Ag5 In4 Sn1 [Cm, no. 8], biaxial ε∥ = -2%, (010) plane by r²SCAN => density of states within about 0.2 eV of the Fermi level 0.327 states/eV per atom, mean in-plane stress, positive in tension -1.063 GPa